First-principles data

formula	space group	system	theory	remark	result
monoclinic FeO5PZn	Cc, monoclinic	-	HSE	-	high-frequency dielectric constant 3.55; refraction index 1.89; optical birefringence 0.241; reflectance in the transparent region below the gap 0.094; electronic polarisability 10.2 Å³ per formula unit
tetragonal FeNb2NiSn2	I-42d, tetragonal	-	r²SCAN	-	averaged Nb self-IFC 201 N/m; averaged Fe self-IFC 216 N/m; averaged Ni self-IFC 181 N/m; averaged Sn self-IFC 201 N/m
monoclinic bismuth(III) sulfate (Bi2(SO4)3)	C2/c, monoclinic	-	r²SCAN	has imaginary modes; without LO-TO splitting	ω_max(Γ) 1221 cm-1
rhombohedral RbS2Sc	R-3m, rhombohedral	electron carriers	HSE06 + spin-orbit coupling	-	absolute Seebeck coefficient S(T = 600 K) at doping level N = 1e+18 cm⁻³ -647 μV/K; absolute Seebeck coefficient S(T = 600 K) at doping level N = 1e+19 cm⁻³ -449 μV/K; absolute Seebeck coefficient S(T = 600 K) at doping level N = 1e+20 cm⁻³ -256 μV/K; absolute Seebeck coefficient S(T = 600 K) at doping level N = 1e+21 cm⁻³ -97 μV/K
orthorhombic O6PdPt2Sr	Cmmm, orthorhombic	electron carriers	HSE06 + spin-orbit coupling	-	absolute Seebeck coefficient S(T = 300 K) at doping level N = 1e+18 cm⁻³ -553 μV/K; absolute Seebeck coefficient S(T = 300 K) at doping level N = 1e+19 cm⁻³ -356 μV/K; absolute Seebeck coefficient S(T = 300 K) at doping level N = 1e+20 cm⁻³ -168 μV/K; absolute Seebeck coefficient S(T = 300 K) at doping level N = 1e+21 cm⁻³ -49 μV/K
orthorhombic BaLu2O4	Pnma, orthorhombic	-	r²SCAN	-	pressure dependence ∂ν_i/∂P of the highest-frequency vibration 5.3 cm-1/GPa; γ_i of the highest-frequency mode 1.23; minimum mode Grüneisen parameter for frequencies at or above 50 cm-1 0.3; K_0 135 GPa
tetragonal ordered Cd0.8Zn0.2O	I4, tetragonal	-	r²SCAN	-	lattice vibrational free energy at 50 K 43 meV per atom; lattice vibrational free energy at 100 K 40 meV per atom; lattice vibrational free energy at 200 K 25 meV per atom; lattice vibrational free energy at 298 K 1 meV per atom; lattice vibrational free energy at 600 K -114 meV per atom; lattice vibrational free energy at 1000 K -325 meV per atom
BaGd2Te4	Pnma	-	r²SCAN+rVV10	-	average phonon frequency of the Ba atoms 78 cm-1; average phonon frequency of the Gd atoms 95 cm-1; average phonon frequency of the Te atoms 95 cm-1
orthorhombic RbOH·H2O	Cmc2_1, orthorhombic	-	r²SCAN	-	powder SHG coefficient 0.42 pm/V; maximum SHG coefficient d for parallel pump and harmonic polarizations 0.56 pm/V; nonlinear optical Miller delta δ_M 0.188 pm/V
AgSnSbS4	Imma	holes	r²SCAN + spin-orbit coupling	The undoped crystal's own electrons and holes change the coefficient by 10 μV/K or more up to 10²⁰ per cm³ at 300 K, up to 10²⁰ at 600 K and up to 10²¹ at 900 K, and the second set's often at heavier doping and lower temperature too. Those values, of which some even have their sign reversed, hang on the gap, and on giving electrons and holes the same relaxation time. r2SCAN usually makes a gap too narrow. HSE06 gives these bands a gap of 0.43 eV	absolute Seebeck coefficient S(T = 600 K) at doping level N = 1e+18 cm⁻³ -59 μV/K; absolute Seebeck coefficient S(T = 600 K) at doping level N = 1e+19 cm⁻³ -44 μV/K; absolute Seebeck coefficient S(T = 600 K) at doping level N = 1e+20 cm⁻³ 110 μV/K; absolute Seebeck coefficient S(T = 600 K) at doping level N = 1e+21 cm⁻³ 146 μV/K
monoclinic vanadium(V) oxyfluoride (VOF3)	Pc, monoclinic	-	r²SCAN+rVV10	-	averaged V self-IFC 740 N/m; averaged O self-IFC 313 N/m; averaged F self-IFC 178 N/m
Ca3Si2P4	P21/c	-	r²SCAN	-	ω_max 517 cm-1; ⟨ω_ph⟩ 248 cm-1; θ_D (from mean phonon frequency) 476 K; largest gap in the vibrational density of states (VDOS) 46 cm-1; vibrational energy at 0 K 46.2 meV per atom; specific heat capacity at constant volume c_V (T = 298 K) 0.653 kJ/(kg K)
tetragonal AgCd2GaSe4	I-42m, tetragonal	-	r²SCAN+rVV10 and r²SCAN	-	maximum longitudinal piezoelectric stress coefficient 0.25 C m⁻²; largest longitudinal piezoelectric modulus d 5.5 pC/N; max. shear d coefficient 11.6 pC/N; abs(d_h) 0.0 pC/N; maximum longitudinal piezoelectric voltage coefficient g_33* 59.8 mV m/N; maximum k_t² 0.8 %
orthorhombic Ba2BiMnS5	Cmc2_1, orthorhombic	for T = 300 K	r²SCAN+rVV10	-	lattice thermal conductivity along the a axis within a single 100 nm grain 1.7 W/m·K; b-axis lattice thermal conductivity of a single 100 nm grain 0.50 W/m·K; intragranular κ_lat along the c axis (grain size 100 nm) 0.58 W/m·K
KAg2NbSe4	Ama2	-	r²SCAN+rVV10	-	average volume per atom 29.0 Å³ per atom
orthorhombic ordered Mg0.25Zn0.75O	Pmn2_1, orthorhombic	XPS O 1s signal	HSE	-	core-level binding energy referenced to the VBM 527.03 eV
tetragonal BiHf2InNi2	I-42d, tetragonal	-	r²SCAN	signs depend on the cell's orientation	piezoelectric coefficient e14 0.21 C m⁻²; piezoelectric coefficient e36 0.22 C m⁻²
monoclinic selenium monosulfide (SeS)	C2, monoclinic	-	r²SCAN and r²SCAN+rVV10	signs depend on the cell's orientation	61 component of the linear electro-optic tensor r 4.22 pm/V; 12 component of the linear electro-optic tensor r 4.01 pm/V; 63 component of the linear electro-optic tensor r 3.36 pm/V; 41 component of the linear electro-optic tensor r 2.49 pm/V; 22 component of the linear electro-optic tensor r 1.94 pm/V; 52 component of the linear electro-optic tensor r 1.65 pm/V
enargite AsCu3S4	-	electron carriers	r²SCAN + spin-orbit coupling	The undoped crystal's own electrons and holes change the coefficient by 10 μV/K or more up to 10¹⁸ per cm³ at 300 K, up to 10¹⁹ at 600 K and up to 10²⁰ at 900 K, and the second set's often at heavier doping and lower temperature too. Those values hang on the gap, and on giving electrons and holes the same relaxation time. r2SCAN usually makes a gap too narrow. HSE06 gives these bands a gap of 0.94 eV	absolute Seebeck coefficient S(T = 600 K) at doping level N = 1e+18 cm⁻³ -112 μV/K; absolute Seebeck coefficient S(T = 600 K) at doping level N = 1e+19 cm⁻³ -201 μV/K; absolute Seebeck coefficient S(T = 600 K) at doping level N = 1e+20 cm⁻³ -216 μV/K; absolute Seebeck coefficient S(T = 600 K) at doping level N = 1e+21 cm⁻³ -101 μV/K
rhombohedral MgO8S2Sr	R-3, rhombohedral	p-type conduction	HSE06 + spin-orbit coupling	The holes are so heavy that they may hop rather than move in bands, which the calculation assumes	peak relaxation-time-normalized power factor at 300 K 17 ×10¹⁰ W/(m K² s); peak relaxation-time-normalized power factor at 600 K 23 ×10¹⁰ W/(m K² s); peak relaxation-time-normalized power factor at 900 K 23 ×10¹⁰ W/(m K² s)
tetragonal CdDy2Pd2	P4/mbm, tetragonal	-	r²SCAN	-	rms displacement of Dy along c at 298 K 0.086 angstrom; r.m.s. amplitude of thermal vibration of Dy transverse to the c-axis at T = 298 K 0.102 angstrom; rms displacement of Pd along c at 298 K 0.111 angstrom; r.m.s. amplitude of thermal vibration of Pd transverse to the c-axis at T = 298 K 0.106 angstrom; rms displacement of Cd along c at 298 K 0.140 angstrom; r.m.s. amplitude of thermal vibration of Cd transverse to the c-axis at T = 298 K 0.100 angstrom
monoclinic Se4SnY2	C2/m, monoclinic	for T = 300 K	r²SCAN+rVV10	-	50% thermal conductivity accumulation frequency at 100 nm grain size 44 cm-1; 90% thermal conductivity accumulation frequency at 100 nm grain size 164 cm-1
tetragonal HfN2OZr	I4mm, tetragonal	-	r²SCAN	-	rms displacement of Hf along c at 298 K 0.069 angstrom; r.m.s. amplitude of thermal vibration of Hf transverse to the c-axis at T = 298 K 0.063 angstrom; rms displacement of Zr along c at 298 K 0.070 angstrom; r.m.s. amplitude of thermal vibration of Zr transverse to the c-axis at T = 298 K 0.064 angstrom; rms displacement of O along c at 298 K 0.076 angstrom; r.m.s. amplitude of thermal vibration of O transverse to the c-axis at T = 298 K 0.141 angstrom
monoclinic Cr3Se8Sn2	C2/m, monoclinic	for T = 600 K	r²SCAN	metallic, and in good metals electrons carry most of the heat; the lattice part leaves out scattering by electrons, so may be too high	lattice component of thermal conductivity (κ_l) 1.1 W/m·K; k_L (no isotope scattering) 1.1 W/m·K; lattice thermal conductivity κ_L for 100 nm grains 0.87 W/m·K; lattice contribution to the thermal diffusivity 0.63 mm²/s; isochoric heat capacity Cv 1.73 MJ/(m³ K); anharmonic phonon linewidth as a percentage of phonon frequency (weighted by heat capacity) 4.6